Simulation summary

## θ-TaN(0001) (full NH layer at the lattice positions of the next N), reaction Mo(CO)6 → Mo(CO)5* + CO, 0.89 nm² supercell
r2SCAN+rVV10 results
remark: not checked against measurements; a product has no bond to the surface, and might desorb; a structure isn't fully relaxed
ΔE_rxn (separated reactants → adsorbed products): 0.47 eV
reaction energy including product desorption, relative to the separated reactants: 0.69 eV
reaction energy for desorption of the gaseous product: 0.22 eV